{"compound": "the reaction Nb(N(CH3)2)5* + H* → Nb(N(CH3)2)4* + HN(CH3)2* on Si-terminated NbSi2(10-12)", "method": "rev-vdW-DF2", "remark": "this method missed its lab check; the saddle is only one stage's, and another may be higher; DFT didn't follow the whole path", "ΔE‡ from the separately adsorbed reactants [eV]": 0.50}